Q: What does DFT-r2SCAN give for LaPd2Sb2Sr (space group P-3m1)?
A: The N(E) within ~0.2 eV of EF is 0.282 states/eV per atom, the G_Hill is 26.61 GPa, the modulus of elasticity (Hill average) is 70.86 GPa, the C11 is 132.7 GPa, the C12 is 93.46 GPa and the C13 is 34.10 GPa.

Q: What does DFT-HSE06 give for CuRu4Ti3 (space group R-3m)?
A: The N(E) within ~0.2 eV of EF is 0.410 states/eV per atom.

Task: estimate the WC result for BNb2Sb (space group P6_3/mmc).
Answer: N(E) within ~0.2 eV of EF 0.358 states/eV per atom

Task: estimate the OFR2 result for CNTiW (space group Pmn2_1).
Answer: N(E) within ~0.2 eV of EF 0.766 states/eV per atom

Q: What does LDA+SOC give for Al3As2GaN2 (space group P3m1)?
A: The N(E) within ~0.2 eV of EF is 0.078 states/eV per atom.

Task: estimate the AM05 result for Ca2CuNSn (space group P4/mmm).
Answer: N(E) within ~0.2 eV of EF 0.769 states/eV per atom

Task: estimate the LAK result for CaRhAlSi2 (space group I-4m2).
Answer: N(E) within ~0.2 eV of EF 0.279 states/eV per atom

Q: What does DFT-PBEsol give for La2NiPtZn4 (space group Amm2) (in the La2PtAuZn4 lattice)?
A: The N(E) within ~0.2 eV of EF is 0.575 states/eV per atom.

Task: estimate the HISS result for C3VZr2 (space group I4/mmm) (in the Zr2TiC3 lattice).
Answer: N(E) within ~0.2 eV of EF 0.277 states/eV per atom

Task: estimate the DFT-r2SCAN result for CoCrSiTi (space group F-43m) (in the CrMnCoSi lattice) (remark: doubtful: a control may not isolate what it is meant to, or may not be quite as described).
Answer: N(E) within ~0.2 eV of EF 1.023 states/eV per atom, Fermi velocity averaged over the Fermi surface 1.395 10⁵ m/s, spin polarisation in the vicinity of the Fermi level -99.68 % and maximum atom-resolved spin moment 0.959 μB

Task: estimate the PBEsol+SOC result for FeIrMnSn (space group Pmmm).
Answer: N(E) within ~0.2 eV of EF 0.887 states/eV per atom, maximum atom-resolved spin moment 3.101 μB and largest magnitude of the atomic orbital moment μL 0.089 μB

Q: What does DFT-r2SCAN give for NiTi3 (space group P4/mmm)?
A: The N(E) within ~0.2 eV of EF is 1.105 states/eV per atom and the Fermi velocity averaged over the Fermi surface is 2.394 10⁵ m/s.

Task: estimate the DFT-PBEsol result for AuBiSr (space group P-6m2).
Answer: N(E) within ~0.2 eV of EF 0.311 states/eV per atom and Fermi velocity averaged over the Fermi surface 4.009 10⁵ m/s

Q: What does rev-vdW-DF2 give for LaN3W (space group Pm)?
A: The N(E) within ~0.2 eV of EF is 0.025 states/eV per atom.

Task: estimate the DFT-PBEsol result for C4NbTa5 (space group P4/m) (external pressure of 1.5 GPa).
Answer: N(E) within ~0.2 eV of EF 0.411 states/eV per atom

Q: What does DFT-PBEsol give for CuIr2Zn5 (space group I4/mmm) (in the Ni2CuZn5 lattice)?
A: The N(E) within ~0.2 eV of EF is 0.378 states/eV per atom.

Q: What does TPSS give for GaMg (space group P-6m2)?
A: The N(E) within ~0.2 eV of EF is 0.372 states/eV per atom and the Fermi velocity averaged over the Fermi surface is 12.18 10⁵ m/s.

Q: What does r2SCAN+SOC give for H2Hf2Pd (space group I4/mmm)?
A: The N(E) within ~0.2 eV of EF is 0.654 states/eV per atom.

Task: estimate the r2SCAN+D3(BJ)-ATM result for alpha-O4Sr2V (space group I4/mmm) (under biaxial strain of +0.8% in the (100) plane).
Answer: N(E) within ~0.2 eV of EF 0.273 states/eV per atom, spin polarisation in the vicinity of the Fermi level 97.20 %, maximum atom-resolved spin moment 0.854 μB, elastic strain energy 1.473 meV/atom and average in-plane normal stress (+ tensile, − compressive) 2.255 GPa

Task: estimate the MS0 result for Mo3V (space group Fm-3m) (in the NbMo3 lattice).
Answer: N(E) within ~0.2 eV of EF 0.560 states/eV per atom and Fermi velocity averaged over the Fermi surface 6.462 10⁵ m/s

Q: What does optB86b-vdW give for Ag3Al6Cu (space group P-3m1)?
A: The N(E) within ~0.2 eV of EF is 0.262 states/eV per atom.

Q: What does DFT-PBEsol give for LaAgGa2 (space group R-3m)?
A: The N(E) within ~0.2 eV of EF is 0.475 states/eV per atom, the Fermi velocity averaged over the Fermi surface is 5.336 10⁵ m/s, the G_Hill is 35.34 GPa, the modulus of elasticity (Hill average) is 91.55 GPa, the C11 is 143.6 GPa and the C12 is 56.24 GPa.

Task: estimate the DFT-HSE06 result for TiNiAl (space group P63/mmc).
Answer: N(E) within ~0.2 eV of EF 0.456 states/eV per atom

Task: estimate the LDA (VWN) result for GeSiTa (space group F222).
Answer: N(E) within ~0.2 eV of EF 0.291 states/eV per atom

Task: estimate the TM result for BaCaGaPd (space group R3m).
Answer: N(E) within ~0.2 eV of EF 0.966 states/eV per atom

Task: estimate the MS-B86bl result for C3TiZr2 (space group Immm).
Answer: N(E) within ~0.2 eV of EF 0.144 states/eV per atom

Task: estimate the DFT-HSE06 result for CuNb5 (space group Cmmm).
Answer: N(E) within ~0.2 eV of EF 0.840 states/eV per atom

Task: estimate the WC result for N2NbV (space group Imm2).
Answer: N(E) within ~0.2 eV of EF 0.159 states/eV per atom and Fermi velocity averaged over the Fermi surface 2.656 10⁵ m/s

Task: estimate the DFT (LDA) result for BaMnSi (space group P4/nmm).
Answer: N(E) within ~0.2 eV of EF 1.135 states/eV per atom, spin polarisation in the vicinity of the Fermi level -34.84 % and maximum atom-resolved spin moment 2.293 μB

Task: estimate the LDA (VWN) result for Ir3Si (space group P4/mmm).
Answer: N(E) within ~0.2 eV of EF 1.126 states/eV per atom and Fermi velocity averaged over the Fermi surface 3.722 10⁵ m/s

Q: What does HSEsol give for MoZr4 (space group I4/m) (in the Ti4Mo lattice)?
A: The N(E) within ~0.2 eV of EF is 0.831 states/eV per atom.

Task: estimate the DFT-r2SCAN result for GePd2Si (space group Fm-3m).
Answer: N(E) within ~0.2 eV of EF 0.379 states/eV per atom and Fermi velocity averaged over the Fermi surface 8.680 10⁵ m/s